Calculated properties

Nb2AlSb3 (P-4m2) / DFT (PBEsol) / formation energy: -0.33 eV per atom
monoclinic W₃Ni₂ (C2/m) / rev-vdW-DF2 (remark: doubtful: it includes the strain energy of another functional's geometry) / formation energy: 0.03 eV per atom
rhombohedral Ti₂SnN (R-3m) / DFT (PBEsol) / formation energy: -1.20 eV per atom
monoclinic Y₄BiP₂Se (P2/m) / AM05 (remark: doubtful: it includes the strain energy of another functional's geometry) / formation energy: -1.51 eV per atom
monoclinic SrMgTi₂SnO₈ (Cm) / vdW-DF-cx (remark: doubtful: it includes the strain energy of another functional's geometry) / formation energy: -2.81 eV per atom
orthorhombic Pt₄SiGe (Imma) / MACE-MPA-0 (machine-learned potential) / formation energy: -0.43 eV per atom
hexagonal Ti₃IrCuIn₃ (P-6) / r²SCAN+SOC / formation energy: -0.40 eV per atom
tetragonal TiAuGa₂ (P4/mmm) / r2SCAN meta-GGA / formation energy: -0.43 eV per atom
Zr4In2BC (P-3m1) / MACE-MPA-0 (machine-learned potential) / formation energy: -0.60 eV per atom
trigonal In₂B₄As₃N₃ (P3m1) / r2SCAN meta-GGA / formation energy: -0.10 eV per atom
hexagonal Pd₆Ge₂Si (P-6) / r2SCAN meta-GGA / formation energy: -0.58 eV per atom
tetragonal YPt₂Cu (I4/mmm) / DFT (PBEsol) / formation energy: -0.74 eV per atom
tetragonal SrCuIn₂Sn (I4mm) / SevenNet-0 (machine-learned potential) / formation energy: -0.33 eV per atom
tetragonal Zr₄PtAg (P4/mmm) / r2SCAN meta-GGA / formation energy: -0.44 eV per atom
tetragonal HfCuGa₂ (P4/mmm) / HSE06 hybrid DFT / formation energy: -0.42 eV per atom
Zr4Al5B3 (P-6m2) / DFT-LDA / formation energy: -0.42 eV per atom
tetragonal Zr₄RuRh (P4/mmm) / HSE06 hybrid DFT (remark: doubtful: it includes the strain energy of another functional's geometry) / formation energy: -0.61 eV per atom
tetragonal Hg₂SiS₄ (I-42m) / DFT-LDA / formation energy: -0.47 eV per atom
monoclinic RbC₂O₂ (C2/m) / DFT-LDA (remark: doubtful: it includes the strain energy of another functional's geometry) / formation energy: -1.17 eV per atom
tetragonal Cu₂InGa (P4/mmm) / vdW-DF-cx (remark: doubtful: it includes the strain energy of another functional's geometry) / formation energy: 0.10 eV per atom
monoclinic Te₅Se₃O₁₆ (Pm) / r²SCAN+D4 / formation energy: -0.94 eV per atom
orthorhombic Cs₂SbF₅ (Cmcm) / BEEF-vdW (remark: doubtful: it includes the strain energy of another functional's geometry) / formation energy: -2.77 eV per atom
triclinic MgCdSi₂SbP₃ (P1) / DFT (PBEsol) / formation energy: -0.20 eV per atom
rhombohedral niobium indium carbide (Nb₂InC) (R3m) / r²SCAN+SOC / formation energy: -0.55 eV per atom
Zr3MoCu2 (P4/mmm) / HSE06 hybrid DFT (remark: doubtful: it includes the strain energy of another functional's geometry) / formation energy: -0.05 eV per atom
rhombohedral AuNO₃ (R-3c) / SevenNet-l3i5 (machine-learned potential) / formation energy: 0.07 eV per atom
monoclinic MgGeP₂O₈ (C2/m) / HSE06 hybrid DFT / formation energy: -2.34 eV per atom
cubic Pt₆AuSb (Fm-3m) / r2SCAN meta-GGA / formation energy: -0.08 eV per atom
orthorhombic SnSi₇C₂Ge₆ (Imm2) / HSE06 hybrid DFT / formation energy: 0.38 eV per atom
orthorhombic stannic oxide (SnO₂) (Ibam) / DFT (PBEsol) / formation energy: -1.41 eV per atom [lab value: SnO2 (rutile, P42/mnm): formation enthalpy = -138.8 kcal/mol]
α-BiB3O6 (C2) / r2SCAN meta-GGA / formation energy: -2.32 eV per atom
RbInO2 (R-3m) / RPA@r²SCAN / formation energy: -1.79 eV per atom